Relaxed structures from a DFT study of the etch step (*O)2SiCl2 + HCl(g) → (*O)SiCl3 + *OH (HCl breaking the Si-O back bond; once the site has reacted with 1 HCl) on α-cristobalite SiO2(101) with 4.9 single silanols per nm²

They can include metastable forms, forms that only their symmetry keeps from distorting, and reference structures, such as a clean host or a free molecule. Many lattices were held, and may come from another functional. Learned potentials proposed many of the starting structures, and made any amorphous part.

A slab (3 Cl, 17 H, 63 O and 32 Si atoms), relaxed in r2SCAN+rVV10 with the first 40 atoms held:
115
Lattice="12.8567 0 0 -2.0524 12.6918 0 0 0 22.5" pbc="T T F"
H 7.08 2.814 6
H 3.353 5.987 6
H -0.375 9.16 6
H 8.755 12.333 6
H 1.73 0.184 6.474
H 10.859 3.357 6.474
H 7.132 6.53 6.474
H 3.405 9.703 6.474
O 5.86 1.102 7.332
O 2.133 4.275 7.332
O 11.262 7.448 7.332
O 7.535 10.621 7.332
Si 6.589 2.542 7.355
Si 2.862 5.715 7.355
Si -0.866 8.888 7.355
Si 8.264 12.061 7.355
Si 2.254 0.295 7.843
O 9.267 0.518 7.774
Si 11.383 3.467 7.843
O 5.539 3.691 7.774
Si 7.656 6.64 7.843
O 1.812 6.864 7.774
Si 3.929 9.813 7.843
O 10.941 10.037 7.774
O 0 2.816 7.898
O 9.129 5.989 7.898
O 5.402 9.162 7.898
O 1.675 12.335 7.898
Si 5.232 0.017 8.345
O 2.383 1.84 8.29
Si 1.505 3.19 8.345
O 11.512 5.013 8.29
Si 10.634 6.363 8.345
O 7.785 8.186 8.29
Si 6.907 9.536 8.345
O 4.058 11.358 8.29
O 7.806 2.577 8.414
O 4.078 5.75 8.414
O 0.351 8.923 8.414
O 9.481 12.096 8.414
Si 9.1 1.718 8.845
Si 5.381 4.894 8.846
O 10.408 2.668 8.868
O 6.681 5.851 8.864
Si 1.65 8.063 8.855
O 2.952 9.026 8.872
Si 10.778 11.239 8.851
O -0.77 12.19 8.868
O 5.236 0.627 9.847
O 1.541 3.807 9.836
O 10.662 7.023 9.817
O 6.95 10.169 9.823
O 8.853 1.134 10.332
O 5.212 4.29 10.331
O 1.469 7.475 10.348
O 10.568 10.674 10.347
O 9.234 5.353 11.225
O 5.588 8.407 11.241
Si 4.64 0.472 11.335
O 0.101 2.156 11.285
Si 0.893 3.568 11.293
Si 10.007 6.777 11.267
Si 6.259 9.883 11.252
H 4.2 10.625 11.541
O 5.096 10.984 11.519
O 1.974 11.678 11.499
O 3.529 1.609 11.623
O -0.125 4.782 11.607
O 8.978 7.97 11.619
Si 9.44 1.35 11.815
Si 5.736 4.481 11.851
Si 1.985 7.655 11.875
Si 11.097 10.859 11.868
O 10.876 0.639 11.955
O -0.266 10.257 11.987
O 7.211 3.847 12.057
O 3.46 7.028 12.065
O 9.62 2.914 12.169
Si 8.746 4.269 12.331
O 5.866 6.031 12.256
O 2.115 9.223 12.254
O -1.657 12.413 12.299
O 5.824 0.726 12.414
Si 12.387 1.083 12.351
O 2.043 3.582 12.432
O 11.184 6.785 12.38
Si 5.006 7.39 12.371
O 7.44 10.018 12.357
Si 1.244 10.576 12.454
Si -0.358 5.912 12.746
Si 8.743 9.125 12.738
Si 3.387 2.75 12.783
O 4.681 3.719 12.797
O 0.931 6.888 12.835
O 10.064 10.059 12.825
O 8.456 0.616 12.886
Si 6.972 0.546 13.504
O 12.456 1.818 13.798
O 8.948 4.897 13.818
O 5.132 8.045 13.845
O 1.204 11.057 13.994
H 9.855 4.883 14.158
O -0.725 5.204 14.166
H 6.024 8.211 14.18
O 8.347 8.448 14.163
H 7.829 12.172 14.164
O 3.224 2.093 14.251
H -0.266 4.382 14.379
H 8.795 7.634 14.417
H 12.152 1.291 14.548
H 2.039 11.194 14.453
Cl 4.68 11.506 14.55
H 4.003 2.11 14.815
Cl 6.789 2.039 14.884
Cl 8.538 12.103 15.238

A slab (3 Cl, 17 H, 63 O and 32 Si atoms), relaxed in r2SCAN+rVV10 with the first 40 atoms held:
115
Lattice="12.8567 0 0 -2.0524 12.6918 0 0 0 22.5" pbc="T T F"
H 7.08 2.814 6
H 3.353 5.987 6
H -0.375 9.16 6
H 8.755 12.333 6
H 1.73 0.184 6.474
H 10.859 3.357 6.474
H 7.132 6.53 6.474
H 3.405 9.703 6.474
O 5.86 1.102 7.332
O 2.133 4.275 7.332
O 11.262 7.448 7.332
O 7.535 10.621 7.332
Si 6.589 2.542 7.355
Si 2.862 5.715 7.355
Si -0.866 8.888 7.355
Si 8.264 12.061 7.355
Si 2.254 0.295 7.843
O 9.267 0.518 7.774
Si 11.383 3.467 7.843
O 5.539 3.691 7.774
Si 7.656 6.64 7.843
O 1.812 6.864 7.774
Si 3.929 9.813 7.843
O 10.941 10.037 7.774
O 0 2.816 7.898
O 9.129 5.989 7.898
O 5.402 9.162 7.898
O 1.675 12.335 7.898
Si 5.232 0.017 8.345
O 2.383 1.84 8.29
Si 1.505 3.19 8.345
O 11.512 5.013 8.29
Si 10.634 6.363 8.345
O 7.785 8.186 8.29
Si 6.907 9.536 8.345
O 4.058 11.358 8.29
O 7.806 2.577 8.414
O 4.078 5.75 8.414
O 0.351 8.923 8.414
O 9.481 12.096 8.414
Si 9.11 1.721 8.844
Si 10.774 11.238 8.842
O 10.408 2.681 8.866
Si 5.377 4.891 8.856
O 6.682 5.843 8.866
Si 1.65 8.062 8.852
O 2.951 9.024 8.871
O -0.77 12.185 8.868
O 1.528 3.923 9.773
O 10.652 7.019 9.821
O 6.939 10.161 9.825
O 5.233 0.548 9.906
O 8.943 1.13 10.332
O 1.471 7.457 10.34
O 10.516 10.646 10.317
O 5.189 4.296 10.351
O 0.376 2.106 11.206
Si 0.952 3.615 11.236
O 9.284 5.309 11.244
O 5.691 8.271 11.22
Si 6.245 9.794 11.231
Si 10.021 6.751 11.279
Si 4.64 0.381 11.405
O 5.013 10.814 11.477
O -0.171 4.701 11.643
O 1.885 11.627 11.56
O 3.559 1.558 11.688
O 8.986 7.938 11.653
Si 9.596 1.304 11.8
O -0.298 10.066 11.844
H 4.193 10.412 11.786
Si -1.744 10.791 11.809
O 11.103 0.732 11.859
Si 5.757 4.41 11.867
Si 2.005 7.604 11.862
O 7.243 3.802 11.982
O 3.49 6.995 12.026
O 9.64 2.859 12.228
O -1.49 12.339 12.206
Si 12.622 1.052 12.281
O 2.183 3.771 12.266
Si 8.765 4.213 12.329
O 2.123 9.168 12.272
O 7.426 10.001 12.339
O 5.857 5.938 12.353
O 11.213 6.778 12.376
Si 5.035 7.32 12.368
Si 1.155 10.462 12.429
O 5.771 0.525 12.597
Si 3.364 2.784 12.742
Si 8.742 9.125 12.735
O 8.712 0.42 12.836
O 4.764 3.581 12.844
Si -0.356 5.876 12.752
O 0.967 6.807 12.815
O 10.049 10.081 12.809
H 6.893 12.175 12.883
O -0.128 1.709 13.764
O 8.902 4.857 13.818
O 5.134 8.047 13.812
O 0.909 10.861 13.968
Si 6.346 0.41 14.089
H 0.773 1.768 14.122
O 2.8 2.27 14.177
H 9.794 4.842 14.192
O -0.737 5.22 14.193
H 6.021 8.174 14.177
O 8.347 8.491 14.182
H -0.282 4.411 14.451
H 8.829 7.713 14.479
H 1.601 11.255 14.51
Cl 5.164 11.337 14.581
H 3.359 1.682 14.707
Cl 7.244 2.073 14.782
Cl 4.728 0.278 15.443

A slab (3 Cl, 17 H, 63 O and 32 Si atoms), relaxed in r2SCAN+rVV10 with the first 40 atoms held:
115
Lattice="12.8567 0 0 -2.0524 12.6918 0 0 0 22.5" pbc="T T F"
H 7.08 2.814 6
H 3.353 5.987 6
H -0.375 9.16 6
H 8.755 12.333 6
H 1.73 0.184 6.474
H 10.859 3.357 6.474
H 7.132 6.53 6.474
H 3.405 9.703 6.474
O 5.86 1.102 7.332
O 2.133 4.275 7.332
O 11.262 7.448 7.332
O 7.535 10.621 7.332
Si 6.589 2.542 7.355
Si 2.862 5.715 7.355
Si -0.866 8.888 7.355
Si 8.264 12.061 7.355
Si 2.254 0.295 7.843
O 9.267 0.518 7.774
Si 11.383 3.467 7.843
O 5.539 3.691 7.774
Si 7.656 6.64 7.843
O 1.812 6.864 7.774
Si 3.929 9.813 7.843
O 10.941 10.037 7.774
O 0 2.816 7.898
O 9.129 5.989 7.898
O 5.402 9.162 7.898
O 1.675 12.335 7.898
Si 5.232 0.017 8.345
O 2.383 1.84 8.29
Si 1.505 3.19 8.345
O 11.512 5.013 8.29
Si 10.634 6.363 8.345
O 7.785 8.186 8.29
Si 6.907 9.536 8.345
O 4.058 11.358 8.29
O 7.806 2.577 8.414
O 4.078 5.75 8.414
O 0.351 8.923 8.414
O 9.481 12.096 8.414
Si 9.101 1.719 8.848
Si 5.381 4.894 8.847
O 10.408 2.666 8.87
O 6.68 5.851 8.861
Si 1.651 8.064 8.854
O 2.951 9.025 8.863
Si 10.78 11.238 8.851
O -0.771 12.191 8.866
O 1.529 3.828 9.826
O 10.659 7.039 9.809
O 6.978 10.156 9.822
O 5.258 0.622 9.852
O 8.85 1.122 10.339
O 5.213 4.292 10.33
O 1.463 7.486 10.35
O 10.581 10.675 10.351
H 5.4 11.991 10.81
O 9.151 5.448 11.221
Si 6.231 10.004 11.248
Si 4.598 0.535 11.326
O 0.02 2.244 11.272
Si 0.852 3.635 11.275
Si 9.967 6.845 11.25
O 5.422 8.61 11.328
O 5.179 11.231 11.364
O 1.808 11.796 11.47
O 3.538 1.735 11.557
O -0.15 4.87 11.565
O 8.973 8.075 11.571
Si 9.399 1.426 11.842
Si 5.691 4.573 11.854
Si 1.942 7.708 11.884
Si 11.048 10.912 11.882
O 10.838 0.734 12.027
O 9.575 3.007 12.102
O 7.158 3.944 12.122
O 5.823 6.15 12.147
O 3.404 7.085 12.134
O -0.329 10.306 12.112
O 2.053 9.285 12.227
O -1.681 12.483 12.245
Si 8.704 4.354 12.334
O 5.759 0.756 12.429
Si 12.366 1.153 12.351
O 1.99 3.646 12.422
O 11.129 6.839 12.379
Si 4.947 7.486 12.402
O 7.387 10.055 12.383
Si 1.212 10.639 12.425
Si -0.405 5.972 12.727
Si 8.701 9.18 12.733
Si 3.358 2.835 12.757
O 4.612 3.851 12.805
O 0.868 6.964 12.841
O 9.99 10.161 12.846
O 8.368 0.752 12.884
Si 6.906 0.628 13.537
O 12.553 1.831 13.817
O 8.965 4.966 13.816
O 5.119 8.025 13.915
O 1.302 11.134 13.992
H 9.883 4.945 14.129
O -0.779 5.232 14.13
O 8.344 8.443 14.138
O 3.305 2.145 14.212
H 6.017 8.21 14.223
H 8.768 7.601 14.335
H -0.303 4.423 14.352
H 2.193 11.25 14.358
H -0.045 1.228 14.53
H 2.527 1.665 14.519
Cl 4.651 11.529 14.502
Cl 6.706 2.075 14.931
H 0.186 11.889 14.914
Cl -0.635 12.543 15.74

A slab (3 Cl, 17 H, 63 O and 32 Si atoms), relaxed in r2SCAN+rVV10 with the first 40 atoms held:
115
Lattice="12.8567 0 0 -2.0524 12.6918 0 0 0 22.5" pbc="T T F"
H 7.08 2.814 6
H 3.353 5.987 6
H -0.375 9.16 6
H 8.755 12.333 6
H 1.73 0.184 6.474
H 10.859 3.357 6.474
H 7.132 6.53 6.474
H 3.405 9.703 6.474
O 5.86 1.102 7.332
O 2.133 4.275 7.332
O 11.262 7.448 7.332
O 7.535 10.621 7.332
Si 6.589 2.542 7.355
Si 2.862 5.715 7.355
Si -0.866 8.888 7.355
Si 8.264 12.061 7.355
Si 2.254 0.295 7.843
O 9.267 0.518 7.774
Si 11.383 3.467 7.843
O 5.539 3.691 7.774
Si 7.656 6.64 7.843
O 1.812 6.864 7.774
Si 3.929 9.813 7.843
O 10.941 10.037 7.774
O 0 2.816 7.898
O 9.129 5.989 7.898
O 5.402 9.162 7.898
O 1.675 12.335 7.898
Si 5.232 0.017 8.345
O 2.383 1.84 8.29
Si 1.505 3.19 8.345
O 11.512 5.013 8.29
Si 10.634 6.363 8.345
O 7.785 8.186 8.29
Si 6.907 9.536 8.345
O 4.058 11.358 8.29
O 7.806 2.577 8.414
O 4.078 5.75 8.414
O 0.351 8.923 8.414
O 9.481 12.096 8.414
Si 9.106 1.72 8.851
O 10.408 2.672 8.868
Si 5.379 4.894 8.85
O 6.679 5.849 8.862
Si 1.65 8.062 8.851
O 2.95 9.024 8.863
Si 10.782 11.238 8.854
O -0.771 12.193 8.864
O 1.51 3.872 9.801
O 10.644 7.043 9.808
O 6.967 10.154 9.823
O 5.251 0.625 9.855
O 5.199 4.299 10.339
O 1.458 7.458 10.334
O 8.903 1.125 10.353
O 10.6 10.677 10.358
H 5.402 12.017 10.782
O 0.016 2.267 11.23
Si 0.807 3.68 11.233
O 9.064 5.527 11.233
Si 9.93 6.894 11.244
Si 6.208 10.025 11.246
Si 4.557 0.535 11.316
O 5.39 8.637 11.343
O 5.167 11.266 11.342
O 1.727 11.818 11.43
O 3.53 1.766 11.547
O -0.212 4.899 11.528
O 8.969 8.153 11.547
Si 9.398 1.495 11.865
Si 5.655 4.588 11.869
Si 1.913 7.712 11.87
Si 11.039 10.953 11.895
O 9.548 3.087 12.058
O 10.837 0.852 12.181
O 7.119 3.966 12.16
O 5.782 6.167 12.153
O 3.373 7.101 12.157
O 2.022 9.297 12.155
O -0.355 10.338 12.192
O -1.691 12.532 12.205
Si 8.66 4.411 12.339
Si 12.398 1.218 12.379
O 1.966 3.732 12.354
O 11.085 6.866 12.38
Si 4.916 7.509 12.413
O 7.355 10.094 12.386
Si 1.204 10.654 12.428
O 5.691 0.704 12.459
Si 3.292 2.879 12.718
Si -0.45 5.99 12.707
Si 8.682 9.235 12.728
O 4.576 3.856 12.826
O 0.827 6.977 12.822
O 8.317 0.855 12.879
O 9.954 10.231 12.852
Si 6.875 0.612 13.532
O -0.19 1.886 13.837
O 8.939 4.996 13.828
O 5.1 8.042 13.928
O 1.455 11.113 13.979
O 2.876 2.198 14.126
H 9.862 4.983 14.125
O -0.817 5.232 14.101
O 8.325 8.476 14.121
H 0.724 1.85 14.164
H 6 8.229 14.226
H -0.383 4.392 14.293
H 8.782 7.655 14.332
H 2.375 11.021 14.27
Cl 4.771 11.499 14.482
H 3.481 1.777 14.75
Cl 6.553 2.023 14.955
H 0.992 12.08 15.45
Cl 3.184 0.133 16.511

A slab (3 Cl, 17 H, 63 O and 32 Si atoms), relaxed in r2SCAN+rVV10 with the first 40 atoms held:
115
Lattice="12.8567 0 0 -2.0524 12.6918 0 0 0 22.5" pbc="T T F"
H 7.08 2.814 6
H 3.353 5.987 6
H -0.375 9.16 6
H 8.755 12.333 6
H 1.73 0.184 6.474
H 10.859 3.357 6.474
H 7.132 6.53 6.474
H 3.405 9.703 6.474
O 5.86 1.102 7.332
O 2.133 4.275 7.332
O 11.262 7.448 7.332
O 7.535 10.621 7.332
Si 6.589 2.542 7.355
Si 2.862 5.715 7.355
Si -0.866 8.888 7.355
Si 8.264 12.061 7.355
Si 2.254 0.295 7.843
O 9.267 0.518 7.774
Si 11.383 3.467 7.843
O 5.539 3.691 7.774
Si 7.656 6.64 7.843
O 1.812 6.864 7.774
Si 3.929 9.813 7.843
O 10.941 10.037 7.774
O 0 2.816 7.898
O 9.129 5.989 7.898
O 5.402 9.162 7.898
O 1.675 12.335 7.898
Si 5.232 0.017 8.345
O 2.383 1.84 8.29
Si 1.505 3.19 8.345
O 11.512 5.013 8.29
Si 10.634 6.363 8.345
O 7.785 8.186 8.29
Si 6.907 9.536 8.345
O 4.058 11.358 8.29
O 7.806 2.577 8.414
O 4.078 5.75 8.414
O 0.351 8.923 8.414
O 9.481 12.096 8.414
Si 10.776 11.238 8.847
Si 9.108 1.72 8.851
O 10.409 2.673 8.868
Si 5.379 4.893 8.851
O 6.68 5.848 8.861
Si 1.65 8.064 8.853
O 2.95 9.025 8.864
O -0.769 12.186 8.867
O 1.528 3.878 9.798
O 10.666 7.048 9.804
O 6.98 10.149 9.824
O 5.233 0.585 9.872
O 5.202 4.296 10.339
O 1.462 7.48 10.348
O 10.534 10.677 10.339
O 8.92 1.131 10.357
H 5.463 12.03 10.817
O 0.12 2.211 11.224
Si 0.856 3.653 11.239
O 9.122 5.486 11.204
Si 9.964 6.867 11.24
Si 6.243 10.025 11.258
Si 4.625 0.538 11.373
O 5.416 8.642 11.365
O 5.207 11.27 11.355
O 3.576 1.754 11.593
O -0.197 4.84 11.551
O 8.984 8.106 11.559
O 1.822 11.823 11.629
Si 9.459 1.476 11.861
Si 5.69 4.585 11.861
Si 1.935 7.692 11.884
Si 11.055 10.902 11.852
O -0.33 10.249 11.988
O 10.909 0.834 12.126
O 9.594 3.065 12.089
O 7.157 3.958 12.122
O 5.821 6.165 12.139
O 3.403 7.082 12.134
O -1.637 12.467 12.216
Si 8.697 4.392 12.324
O 2.031 9.262 12.254
O 5.809 0.783 12.445
Si 12.469 1.169 12.364
O 2.019 3.737 12.355
O 11.123 6.839 12.374
Si 4.941 7.496 12.414
O 7.408 10.082 12.382
Si 1.175 10.608 12.456
Si 3.339 2.886 12.744
Si -0.425 5.95 12.713
Si 8.716 9.198 12.732
O 4.624 3.862 12.84
O 0.862 6.925 12.83
O 8.421 0.8 12.888
O 10.015 10.168 12.851
Si 6.968 0.618 13.545
O -0.137 1.838 13.825
O 8.953 5.02 13.803
O 5.105 7.998 13.94
O 1.164 11.04 14.041
H 9.867 4.985 14.125
O -0.802 5.213 14.118
O 8.365 8.445 14.13
H 0.778 1.824 14.15
O 2.917 2.232 14.164
H 5.993 8.224 14.244
H -0.377 4.369 14.314
H 8.73 7.564 14.276
Cl 4.785 11.527 14.488
H 0.759 10.393 14.628
H 3.529 1.817 14.789
Cl 6.728 2.08 14.935
H 1.702 12.151 15.317
Cl 3.9 0.2 16.383

A slab (3 Cl, 17 H, 63 O and 32 Si atoms), relaxed in r2SCAN+rVV10 with the first 40 atoms held:
115
Lattice="12.8567 0 0 -2.0524 12.6918 0 0 0 22.5" pbc="T T F"
H 7.08 2.814 6
H 3.353 5.987 6
H -0.375 9.16 6
H 8.755 12.333 6
H 1.73 0.184 6.474
H 10.859 3.357 6.474
H 7.132 6.53 6.474
H 3.405 9.703 6.474
O 5.86 1.102 7.332
O 2.133 4.275 7.332
O 11.262 7.448 7.332
O 7.535 10.621 7.332
Si 6.589 2.542 7.355
Si 2.862 5.715 7.355
Si -0.866 8.888 7.355
Si 8.264 12.061 7.355
Si 2.254 0.295 7.843
O 9.267 0.518 7.774
Si 11.383 3.467 7.843
O 5.539 3.691 7.774
Si 7.656 6.64 7.843
O 1.812 6.864 7.774
Si 3.929 9.813 7.843
O 10.941 10.037 7.774
O 0 2.816 7.898
O 9.129 5.989 7.898
O 5.402 9.162 7.898
O 1.675 12.335 7.898
Si 5.232 0.017 8.345
O 2.383 1.84 8.29
Si 1.505 3.19 8.345
O 11.512 5.013 8.29
Si 10.634 6.363 8.345
O 7.785 8.186 8.29
Si 6.907 9.536 8.345
O 4.058 11.358 8.29
O 7.806 2.577 8.414
O 4.078 5.75 8.414
O 0.351 8.923 8.414
O 9.481 12.096 8.414
Si 5.374 4.891 8.849
Si 9.106 1.721 8.853
O 10.408 2.676 8.865
O 6.681 5.841 8.866
Si 1.651 8.066 8.854
O 2.955 9.026 8.873
Si 10.779 11.239 8.851
O -0.769 12.189 8.867
O 5.276 0.638 9.841
O 1.527 3.843 9.816
O 10.658 6.992 9.831
O 6.931 10.143 9.834
O 5.131 4.291 10.328
O 10.572 10.676 10.349
O 8.925 1.163 10.361
O 1.459 7.508 10.356
O 0.06 2.168 11.204
Si 0.842 3.588 11.249
O 9.107 5.415 11.246
Si 4.599 0.413 11.278
Si 9.98 6.783 11.28
O 5.611 8.325 11.256
Si 6.235 9.826 11.257
O 1.89 11.625 11.314
O 3.468 1.536 11.54
H 4.15 10.506 11.517
O 5.034 10.893 11.51
O -0.176 4.789 11.586
O 9.008 8.032 11.597
Si 9.417 1.42 11.879
Si 5.639 4.41 11.859
Si 1.945 7.672 11.893
Si 11.061 10.894 11.877
O 7.125 3.789 11.987
O 3.419 7.052 12.09
O -0.311 10.277 12.063
O 10.864 0.771 12.154
O 9.551 2.992 12.233
Si 8.621 4.315 12.331
O 5.755 5.942 12.336
O 2.072 9.24 12.313
O -1.659 12.459 12.257
Si 12.417 1.146 12.369
O 2.009 3.587 12.372
O 11.137 6.741 12.411
Si 4.976 7.352 12.4
O 7.396 9.996 12.372
Si 1.223 10.612 12.402
O 5.696 0.592 12.458
Si 3.285 2.658 12.706
Si 8.727 9.146 12.743
O 4.609 3.58 12.792
Si -0.384 5.89 12.766
O 0.874 6.912 12.826
O 10.006 10.14 12.844
O 8.354 0.686 12.86
Si 6.906 0.497 13.498
O -0.201 1.859 13.814
O 8.733 5.016 13.79
O 5.115 8.039 13.858
O 1.339 11.307 13.874
H 0.711 1.843 14.144
O 2.912 1.92 14.112
H 3.217 1.013 14.24
H -0.54 4.199 14.219
O -0.567 5.163 14.198
H 6.009 8.214 14.182
O 8.374 8.421 14.155
H 8.781 7.565 14.332
H 2.134 11.097 14.38
H 9.159 4.509 14.498
Cl 4.743 11.463 14.571
Cl 6.617 1.991 14.879
H 8.793 2.323 15.692
Cl 9.957 2.842 15.898
